Formula	Space group	Functional	Hole effective mass (harmonic mean over directions) [m_0]
Li2LaInTe4	P2/m	r2SCAN+D3(BJ)	0.503